Simulation summary

With LAK on r2SCAN geometries, we obtain for an O atom (bonded to 1 In, 1 Ga and 2 Zn; 2.71 Å from the defect) at interstitial H (charge -1; as H on metal; nearest metals In at 1.7 Å, Ga at 2.4 Å, In at 2.6 Å, In at 3.1 Å and In at 3.2 Å) in a-InGaZnO₄ (remark: such values missed their lab check; a learned potential made the glass; usually not the lowest form at this charge) a ¹⁷O C_Q of 1.68 MHz.